formula & symmetry & case & functional & remark & result \\
\hline
amorphous In-Ga-Zn oxide (In:Ga:Zn = 2:3:1) & - & H atom (neighbours Ga at 1.66 Å (which has 4 O), In at 2.38 Å (5 O); nearest O at 2.56 and 2.57 Å) at an O vacancy holding one H (charge +1; as H on metal; the missing O was bonded to 1 In, 2 Ga and 1 Zn; nearest metals Ga at 2.0 Å, Zn at 2.1 Å, In at 2.3 Å, Ga at 2.4 Å and Ga at 3.4 Å) & HSE06 on r²SCAN geometries & such values missed their lab check, which had only other elements; a learned potential made the glass; includes a lasting rearrangement of the glass & ²H quadrupolar coupling constant (C_Q) 0.063 MHz; η$_Q$ 0.13 \\
P adatom overlayer on Al/Ru-terminated RuAl(110) & - & 1.01 nm² cell & RPBE//rev-vdW-DF2 & not checked against measurements; at best metastable in rev-vdW-DF2; a forced packing, past saturation & E$_f$ per adsorbate at 17.8 nm⁻² (average, referenced to PH$_3$(g) and H$_2$(g)) -0.26 eV \\
Ru(0001)/a-SiO$_2$/Ru(0001) MIM structure with 1.1 added oxygen atoms per nm² & - & O atom (bonded to 1 Si at 1.58 Å and 1 La at 2.25 Å with an angle of 110°; bonded to the added La; 3.5 Å into the amorphous SiO2 from the electrode's outer plane) at La on Si's site (2.8 Å into the amorphous SiO2 from the electrode's outer plane) in a stack & r²SCAN & one small model of the interface & Bader charge on O in the ground state -1.54 e; electron gain Δn at the core-hole site (bands within ~1 eV of E$_F$) 0.00 \\
PdAl intermetallic & P2$_1$3, no. 198 & vacancy–O complex (V$_{\mathrm{Al}}$–O$_{\mathrm{i}}$) & PBEsol + defect scattering theory & not checked against measurements; only metastable, as the same atoms are lower as a pair & residual resistivity per atomic percent in the dilute limit 71.3 μΩ cm per at.% \\
adsorbate-free Al (111) facet & - & Cl atom (bonded to Ta; Cl-Ta 2.37 Å) of intact adsorbed TaCl5, coverage 0.91 per nm² & RPBE ΔSCF on r²SCAN+rVV10 geometries & its lab check passed, but had no case like this; a charge-transfer final state, so the main line may lie higher & Cl 2p3/2 binding energy (referenced to the Fermi level, calibrated to one measured line) 197.50 eV \\
θ-Al$_2$O$_3$ & C2/m, no. 12 & N–Mg complex (N$_{\mathrm{O}}$–Mg$_{\mathrm{Al}}$), charge +1, spin 1/2, on the O site with 3 Al at a mean 1.83 Å and the Al site with 6 O at a mean 1.93 Å, about C1 symmetry, nucleus: Al with 5 O at 1.87 to 1.93 Å and 1 N at 2.10 Å, 2.1 Å from the atom with the most spin & HSE06 & the isotropic part lacks core polarization & aluminum-27 A-tensor principal value closest to zero -10.6 MHz; intermediate-magnitude principal value of the ²⁷Al hyperfine tensor -14.1 MHz; principal ²⁷Al hyperfine coupling of largest magnitude -14.4 MHz \\
TS1 (aqueous Ge–Si cleavage by NH$_2$O⁻, Ge(OH)$_3$-SiH$_3$ cluster model of SiGe) & - & 3 further explicit waters, etchant at 1 mol/L, associative path; at this point: Ge-O forms & ωB97M-V/SMD//B3LYP-D4 & - & Wiberg index of the scissile Ge–Si bond to the leaving group 0.91; IAO atomic charge at the Ge centre 1.30 e; net atomic charge of the leaving Si from IAO population analysis 0.41 e; WBI of the forming Ge–O bond 0.16 \\
amorphous In-Zn oxide (In:Zn = 5:1) & - & In atom (neighbours O at 2.14, 2.15, 2.20, 2.33 and 2.41 Å; H at 1.77 Å; nearest metal Zn at 3.06 Å; 1.77 Å from the defect) at interstitial H (charge -1; as H on metal; nearest metals In at 1.8 Å, In at 1.9 Å, In at 3.0 Å, In at 3.5 Å and Zn at 3.6 Å) & HSE06 ΔSCF on r²SCAN geometries & not checked against measurements; a learned potential made the glass; usually not the lowest form at this charge; without the cell's charged background, about 0.2 eV higher per unit of positive charge & ΔBE(In 3d) relative to the In mean in the defect-free film 0.16 eV \\
antipolar orthorhombic (Pbca) ZrO2 with Y on 9.38% of the cation sites and V on 9.38% of the cation sites & - & stress-free, one quasi-random Zr26Y3V3O64 cell & PBEsol & not checked against measurements & shortest pseudocubic lattice parameter 5.011 angstrom; middle pseudocubic lattice parameter 5.072 angstrom; longest pseudocubic axis 5.238 angstrom \\
a free-standing (0001) film of 10 cation layers cut from wurtzite (P63mc) GaN & - & 2×2 cell, with 3 × (OH⁻ added on the positive face and H⁺ added on the negative face) per 35 Å² cell & one-shot HSE06 on r²SCAN+rVV10 orbitals and geometries & not checked against measurements; sensitive to the arrangement of H; the k-mesh can miss a band edge & bulk-based EA of the positively polarized surface 2.72 eV \\
Ru(PF$_3$)$_5$(a) → Ru(PF$_3$)$_4$(a) + PF$_3$(a) on Ru(0001) precovered with 5.7 × 10¹⁴ NH/cm² & - & 1.59 nm² cell & harmonic transition-state theory on rev-vdW-DF2 & this method missed its lab check on clean surfaces' barriers; only an estimate, as no saddle converged; may be too fast, as any rise to the separated fragments isn't counted & lg(k$_{fwd}$/s⁻¹) at 200 °C 3.2; lg(k$_{fwd}$/s⁻¹) at 300 °C 5.1; lg(k$_{fwd}$/s⁻¹) at 400 °C 6.4; log₁₀ of the reaction probability per gas-surface collision at 300 °C, without blocking by the layer -8.1 \\
titanium adatom on rhodium (110) & - & - & PBEsol & - & nearest-neighbour distance to Rh at the saddle point for the most facile hop 2.27 angstrom; adatom height at the transition state of the easiest hop, relative to the clean surface's outermost atom 1.03 angstrom; atoms-in-molecules (AIM) charge at the saddle point of the minimum-barrier hop 1.20 e; absolute Hirshfeld spin moment of the adatom at the saddle point of the easiest hop 0.00 Bohr magnetons \\